Relaxed structures from a DFT study of an O vacancy near the interface of Al2O3 on As-terminated In0.5Ga0.5As(001)

They can include metastable forms and reference structures, such as a clean host or a free molecule. Learned potentials proposed many of the starting structures, and made any amorphous part.

A reaction's end (Al58As56Ga24H6In24O80, charge +2), relaxed in HSE06:
248
Lattice="11.849 0 0 0 11.7451 0 -0.5169 -0.4714 31.2563" pbc="T T T"
As 0.907 0.704 0.23
As 4.154 4.699 0.209
As 7.973 2.073 0.275
As 8.117 7.745 0.261
As 10.639 4.799 0.396
H 5.264 5.716 0.423
As 0.647 6.472 0.525
As 3.452 9.309 0.628
As 9.602 9.682 0.655
In 11.796 2.729 1.57
In 5.782 8.713 1.555
Ga 2.641 11.433 1.601
In 5.716 2.898 1.706
Ga 8.529 -0.018 1.768
Ga 8.995 5.907 1.848
Ga 2.622 5.692 1.907
In 11.679 8.584 1.903
As 4.099 1.264 3.011
As 10.094 1.36 3.122
As 7.381 4.386 3.109
As 4.192 7.168 3.175
As 7.251 10.143 3.209
As 1.413 4.086 3.292
As 1.393 10.101 3.304
As 10.127 7.246 3.51
Ga 8.69 2.802 4.579
In 5.655 11.631 4.638
Ga 2.843 2.688 4.672
In 5.714 5.69 4.684
Ga 2.809 8.605 4.672
In 11.592 11.584 4.67
In 11.718 5.613 4.768
Ga 8.648 8.715 4.767
As 1.422 1.254 6.128
As 7.321 1.325 6.076
As 4.135 10.116 6.14
As 4.176 4.168 6.153
As 10.032 4.197 6.157
As 1.452 7.147 6.162
As 7.284 7.189 6.162
As 10.046 10.141 6.199
In 5.765 2.735 7.633
In 11.679 2.739 7.584
Ga 2.798 5.66 7.587
Ga 8.68 5.716 7.593
In 11.67 8.618 7.605
In 5.72 8.665 7.635
Ga 2.767 11.545 7.618
Ga 8.673 11.62 7.59
As 4.153 1.264 9.096
As 10.071 1.292 9.058
As 1.413 4.222 9.059
As 7.333 4.248 9.086
As 4.141 7.134 9.058
As 10.056 7.162 9.084
As 1.413 10.079 9.095
As 7.338 10.138 9.08
Ga 2.779 2.758 10.514
Ga 8.731 2.78 10.497
In 5.713 5.695 10.548
In 11.638 5.657 10.525
Ga 2.774 8.567 10.525
Ga 8.702 8.667 10.54
In 11.662 11.569 10.521
In 5.764 11.57 10.581
As 1.376 1.34 11.985
As 7.376 1.364 12.005
As 4.14 4.199 12.038
As 10.091 4.16 12.037
As 1.377 7.107 12.001
As 7.313 7.171 11.997
As 4.189 10.008 11.971
As 10.095 10.126 12.028
Ga 2.79 11.54 13.266
Ga 8.777 -0.055 13.447
Ga 8.684 5.667 13.381
In 5.799 2.799 13.513
Ga 2.693 5.607 13.466
In -0.184 8.597 13.468
In 5.752 8.59 13.55
In -0.176 2.74 13.591
As 4.159 1.195 14.754
As 1.438 10.18 14.78
As 7.457 10.194 14.837
As 4.019 7.068 14.927
As 9.992 7.09 14.862
As 7.371 4.321 15.046
As 1.385 4.191 15.142
As 10.131 1.29 15.172
Ga 2.715 2.395 16.331
Ga 8.832 8.746 16.289
Ga 2.866 8.826 16.255
In 5.681 11.462 16.252
Ga 8.776 2.909 16.524
In 5.707 5.798 16.455
In 11.548 5.762 16.474
In -0.086 11.421 16.552
As 0.763 7.95 17.498
As 6.612 8.024 17.511
As 2.169 0.432 17.72
As 4.425 3.607 17.663
As 7.271 1.367 17.783
As 4.677 9.615 17.825
As 10.659 9.428 17.919
H 8.227 0.283 18.209
As 10.005 4.534 18.278
H 1.083 7.648 18.948
Al 5.363 1.974 19.232
Al 3.046 3.933 19.515
O 9.637 -0.2 19.8
O 1.448 4.645 19.804
O 6.867 5.975 19.826
Al 1.501 0.94 19.933
O 0.034 1.984 19.941
Al -0.142 3.769 19.89
Al 6.913 7.932 19.904
Al 8.616 5.771 19.968
O 4.729 0.615 20.098
O 6.932 9.719 20.158
H 2.651 2.456 20.413
O 8.761 7.543 20.406
Al 8.357 10.698 20.545
Al 10.491 1.053 20.563
O 9.277 2.39 20.583
O 6.185 2.889 20.614
O 3.837 5.197 20.562
Al 5.642 10.966 20.608
Al 7.621 1.835 20.741
Al 5.467 5.847 20.87
Al 2.153 5.883 21.038
O 7.186 0.186 21.09
O 5.45 7.612 21.081
O 1.059 -0.134 21.212
O 2.652 7.567 21.383
O 11.208 3.911 21.636
O 8.737 5.009 21.603
O 0.418 6.427 21.577
H 4.219 2.02 21.714
Al 9.845 8.272 21.666
O -0.31 8.91 21.839
O 9.139 9.894 21.902
Al 9.432 3.439 22.036
Al 4.13 8.425 21.99
O 4.692 10.187 21.963
O 10.546 0.792 22.339
O 4.265 2.727 22.39
Al 6.09 3.383 22.372
O 6.211 5.172 22.377
Al 1.102 7.901 22.356
Al 0.613 10.424 22.368
O 7.753 2.531 22.517
O 2.013 4.839 22.536
Al 0.211 5.077 22.662
Al 7.904 5.947 22.922
Al 2.696 3.355 23.038
O 9.287 7.192 22.99
O 1.941 9.45 22.995
Al 9.712 10.841 23.276
Al 11.397 1.915 23.404
O 1.238 2.505 23.435
Al 4.775 11.038 23.586
O 5.864 0.818 23.721
O 10.066 3.068 23.705
O 4.115 7.796 23.688
O 11.396 10.723 23.837
O 8.447 0.068 24.009
Al 7.449 1.532 24.011
O 1.241 7.347 24.053
O 3.536 0.578 24.154
O 6.089 3.186 24.216
O 7.085 7.113 24.197
O -0.397 5.221 24.339
O 8.279 4.878 24.37
O 6.114 10.081 24.369
Al 2.579 8.619 24.548
O 9.03 9.48 24.53
Al 4.658 1.945 24.56
Al 8.804 7.75 24.622
O 3.331 3.36 24.695
Al 5.392 7.231 24.764
O 3.754 10.019 24.837
Al 9.939 4.384 24.949
Al 7.694 10.495 24.972
O -0.073 1.395 25.055
Al 6.651 4.634 25.096
Al 1.451 2.357 25.336
O 5.115 5.526 25.259
Al 0.801 6.194 25.325
Al -0.165 -0.306 25.427
Al 3.019 -0.275 25.701
O 7.889 1.725 25.793
Al 3.62 4.688 25.894
O 2.443 5.921 25.939
O 9.592 6.977 25.928
O 1.355 10.771 25.931
Al 5.314 9.879 25.999
O 2.489 1.327 26.324
O 4.985 1.996 26.317
O 0.974 3.676 26.309
O 5.32 8.122 26.296
O 2.222 8.457 26.297
O 10.285 0.051 26.493
O 9.85 3.495 26.465
Al 9.527 1.701 26.614
O 7.103 10.268 26.597
O 6.798 4.116 26.745
Al 6.589 2.353 26.834
O 0.282 6.772 26.906
O 4.416 11.137 26.882
Al 10.552 7.589 27.263
O 11.142 9.287 27.251
Al 1.135 9.573 27.34
O 3.519 3.883 27.493
Al 2.129 7.005 27.492
Al 3.501 2.066 27.609
Al 1.113 3.685 28.041
Al 5.202 7.64 28.037
Al 10.63 10.849 28.013
O 3.837 6.537 28.222
Al 9.697 3.724 28.349
Al 6.759 4.884 28.348
O 8.458 8.467 28.316
Al 7.71 10.02 28.258
O 9.39 1.946 28.375
O 6.591 6.618 28.41
O 0.477 11.152 28.361
O 6.929 2.046 28.482
O 1.787 8.476 28.645
O 1.872 2.15 28.657
O 11.359 4.123 28.714
O 8.463 4.941 28.749
O 1.678 5.338 28.715
O 9.056 11.119 28.742
Al 4.765 11.234 28.657
O 10.347 6.773 28.844
O 4.707 9.178 28.767
O 4.485 1.356 28.929
Al 3.631 4.924 29.016
O 6.561 11.173 29.008
Al 8.449 6.883 29.111
O 5.445 4.125 29.225
O 2.992 11.06 29.193
Al 8.006 0.799 29.251
Al 1.556 0.463 29.38
Al -0.095 5.752 29.386
Al 3.069 9.295 29.589
Al 5.685 2.387 29.751
H 9.518 9.426 30.486

A reaction's end (Al58As56Ga24H6In24O80, charge +2), relaxed in HSE06:
248
Lattice="11.849 0 0 0 11.7451 0 -0.5169 -0.4714 31.2563" pbc="T T T"
As 0.896 0.691 0.234
As 4.147 4.703 0.233
As 7.967 2.075 0.273
As 8.117 7.747 0.271
As 10.634 4.799 0.411
H 5.255 5.722 0.451
As 0.64 6.471 0.538
As 3.446 9.299 0.635
As 9.603 9.687 0.653
In 5.783 8.714 1.546
In 11.798 2.723 1.564
Ga 2.638 11.428 1.597
In 5.717 2.894 1.695
Ga 8.527 -0.016 1.758
Ga 2.615 5.693 1.918
Ga 8.993 5.907 1.857
In 11.679 8.587 1.9
As 4.103 1.259 3.003
As 10.093 1.356 3.115
As 7.379 4.379 3.106
As 4.195 7.168 3.173
As 7.254 10.141 3.202
As 1.411 4.077 3.293
As 1.395 10.095 3.304
As 10.13 7.248 3.512
Ga 8.692 2.797 4.567
In 5.659 11.627 4.625
Ga 2.849 2.679 4.66
In 5.717 5.686 4.674
Ga 2.814 8.601 4.665
In 11.593 11.58 4.657
In 11.72 5.608 4.758
Ga 8.648 8.713 4.758
As 1.431 1.242 6.115
As 7.329 1.314 6.065
As 4.185 4.157 6.14
As 10.039 4.187 6.146
As 4.145 10.107 6.13
As 1.462 7.136 6.151
As 7.292 7.179 6.152
As 10.054 10.134 6.188
In 5.776 2.725 7.614
In 11.688 2.727 7.563
Ga 2.81 5.646 7.567
Ga 8.69 5.706 7.575
In 11.68 8.609 7.584
In 5.73 8.654 7.618
Ga 2.777 11.533 7.6
Ga 8.683 11.61 7.573
As 10.086 1.277 9.042
As 1.431 4.202 9.036
As 4.156 7.117 9.04
As 4.168 1.247 9.074
As 7.348 4.232 9.068
As 10.073 7.149 9.063
As 1.428 10.062 9.077
As 7.355 10.122 9.061
Ga 2.797 2.737 10.486
Ga 8.746 2.764 10.473
In 11.659 5.64 10.489
In 5.731 5.679 10.525
Ga 2.79 8.548 10.499
Ga 8.72 8.651 10.513
In -0.171 11.553 10.498
In 5.783 11.557 10.553
As 4.212 9.989 11.939
As 1.398 1.321 11.961
As 7.396 1.343 11.982
As 10.119 4.144 12.004
As 4.163 4.171 12.011
As 1.399 7.08 11.974
As 7.339 7.15 11.971
As 10.116 10.104 12.004
Ga 2.811 11.514 13.23
Ga 8.719 5.649 13.343
Ga 8.8 -0.077 13.418
Ga 2.722 5.58 13.427
In -0.169 8.561 13.431
In 5.82 2.774 13.488
In 5.779 8.576 13.511
In -0.158 2.72 13.556
As 4.186 1.156 14.73
As 1.47 10.132 14.731
As 10.015 7.064 14.846
As 7.483 10.171 14.805
As 4.053 7.036 14.881
As 7.431 4.282 15.004
As 10.157 1.271 15.137
As 1.391 4.184 15.114
Ga 2.91 8.792 16.207
In 5.728 11.439 16.241
Ga 2.706 2.376 16.256
Ga 8.863 8.734 16.261
In 5.808 5.816 16.364
Ga 8.816 2.879 16.52
In 11.554 5.743 16.477
In -0.07 11.374 16.473
As 4.541 3.532 17.528
As 0.802 7.932 17.471
As 6.656 8.011 17.495
As 2.217 0.379 17.636
As 7.291 1.359 17.743
As 4.703 9.57 17.777
As 10.694 9.415 17.892
H 8.267 0.321 18.236
As 10.065 4.493 18.299
H 1.125 7.638 18.926
Al 3.186 4.359 19.161
Al 5.425 1.967 19.251
O 9.648 -0.214 19.808
Al 1.287 0.621 19.763
O 1.578 4.536 19.818
O 6.914 5.974 19.817
O 4.78 0.512 19.908
Al -0.066 3.7 19.901
Al 6.959 7.932 19.895
O 0.091 1.923 19.951
Al 8.662 5.757 19.985
O 6.957 9.717 20.139
O 3.904 5.34 20.437
O 8.785 7.541 20.397
Al 10.56 0.958 20.648
O 9.328 2.338 20.619
O 6.209 2.86 20.614
Al 8.372 10.7 20.557
Al 5.678 10.957 20.611
H 3.144 1.01 20.766
Al 7.659 1.836 20.829
Al 5.544 5.872 20.889
O 0.609 11.385 21.009
O 7.194 0.182 21.097
Al 2.222 5.877 21.086
O 5.516 7.631 21.107
H 2.555 1.193 21.239
O 2.684 7.581 21.396
O 11.267 3.876 21.63
O 8.786 5 21.614
O 0.489 6.359 21.569
Al 9.791 8.253 21.71
O 11.485 8.785 21.88
O 9.137 9.9 21.928
Al 9.47 3.421 22.048
Al 4.17 8.431 22.001
O 4.691 10.207 21.955
O 10.54 0.816 22.425
Al 6.01 3.348 22.396
O 6.243 5.155 22.374
Al 1.112 7.862 22.358
Al 0.459 10.326 22.369
O 7.76 2.539 22.537
O 4.319 2.843 22.603
O 2.117 4.879 22.566
Al 0.294 5.01 22.684
Al 7.907 5.901 22.944
O 9.211 7.194 23.017
O 1.874 9.472 22.973
Al 2.778 3.396 23.101
Al 9.648 10.826 23.346
Al 11.428 1.96 23.425
O 1.236 2.615 23.396
Al 4.755 11.077 23.592
O 5.859 0.822 23.727
O 10.095 3.101 23.725
O 4.105 7.814 23.694
O 11.332 10.669 23.867
O 8.401 0.079 24.044
Al 7.422 1.576 24.056
O 1.257 7.354 24.062
O 3.506 0.603 24.163
O 6.186 3.177 24.286
O -0.365 5.231 24.341
O 7.043 7.051 24.263
O 8.309 4.884 24.401
O 6.07 10.079 24.373
Al 4.639 2.006 24.461
Al 2.547 8.656 24.549
O 8.953 9.471 24.554
Al 8.742 7.737 24.661
O 3.207 3.354 24.827
Al 5.344 7.209 24.791
O 3.72 10.039 24.828
O 0.03 1.38 25.015
Al 9.966 4.401 24.974
Al 7.632 10.512 24.992
Al 6.668 4.668 25.124
O 5.081 5.499 25.268
Al 0.803 6.215 25.343
Al -0.153 -0.291 25.418
Al 1.508 2.405 25.351
Al 3.003 -0.248 25.707
O 7.879 1.719 25.839
O 9.581 6.981 25.946
O 1.347 10.756 25.924
Al 3.604 4.689 25.955
O 2.429 5.925 25.981
Al 5.266 9.87 26
O 4.946 2.02 26.281
O 5.275 8.115 26.311
O 2.212 8.459 26.303
O 2.453 1.312 26.38
O 0.921 3.665 26.354
O 10.309 0.104 26.491
O 9.842 3.507 26.49
O 7.054 10.254 26.612
Al 9.499 1.721 26.651
Al 6.545 2.377 26.817
O 6.787 4.143 26.774
O 0.268 6.791 26.92
O 4.39 11.132 26.891
Al 10.537 7.607 27.277
O 11.125 9.305 27.251
Al 1.123 9.58 27.34
O 3.505 3.887 27.547
Al 2.117 7.016 27.51
Al 3.496 2.068 27.611
Al 10.627 10.874 28.002
Al 1.091 3.68 28.075
Al 5.185 7.646 28.057
O 3.823 6.543 28.254
O 8.452 8.475 28.324
Al 7.694 10.025 28.261
O 9.374 1.963 28.411
Al 9.685 3.74 28.372
Al 6.748 4.896 28.377
O 6.58 6.632 28.43
O 0.474 11.159 28.366
O 6.905 2.054 28.467
O 1.863 2.16 28.701
O 1.66 5.348 28.742
O 1.774 8.488 28.654
O 9.041 11.135 28.713
Al 4.754 11.238 28.661
O 11.341 4.133 28.751
O 8.453 4.958 28.776
O 4.697 9.186 28.783
O 4.478 1.358 28.93
O 10.34 6.79 28.861
O 6.551 11.18 29.02
Al 3.609 4.933 29.052
Al 8.442 6.893 29.121
Al 7.985 0.811 29.238
O 2.986 11.067 29.218
O 5.44 4.135 29.26
Al 1.551 0.47 29.385
Al -0.102 5.767 29.397
Al 3.056 9.304 29.599
Al 5.678 2.391 29.745
H 9.512 9.427 30.482
